| formula | space group | theory | shear modulus [GPa] | tensile modulus [GPa] |
|---|---|---|---|---|
| magnesium ruthenium oxide MgRuO4 | Cmcm | r2SCAN | 35 | 87 |
| Ti2Mn4Al3 | P-3m1 | r2SCAN | 67 | 161 |
| ScInTe3 | Cmc21 | r2SCAN | 11 | 28 |
| sodium palladium hydride NaPd3H2 | P4/mmm | r2SCAN | 39 | 105 |
| CoSr4SbO8 | Cmmm | r2SCAN | 61 | 156 |
| CuAu-type BiNa | - | r2SCAN | 15 | 39 |
| CuBS2 | I-42d | r2SCAN | 69 | 175 |
| Sr6HfSe8 | Fm-3m | r2SCAN+rVV10 | 28 | 68 |
| samarium ruthenium silicide SmRu2Si2 | I4/mmm | r2SCAN | 88 | 221 |
| CuBeGaSe3 | Cm | r2SCAN+rVV10 | 38 | 98 |
| LaCF | C2/m | r2SCAN+rVV10 | 43 | 113 |
| CuAl8 intermetallic | I4/mmm | r2SCAN | 50 | 129 |
| FeIr7 | Fm-3m | r2SCAN | 210 | 525 |
| chromium titanium selenide Cr2TiSe4 | Cm | r2SCAN | 36 | 91 |
| MnRuSn4 intermetallic | I422 | r2SCAN | 59 | 147 |
| CuC5H6O4·H2O | P21/c | r2SCAN+U+rVV10 | 12 | 32 |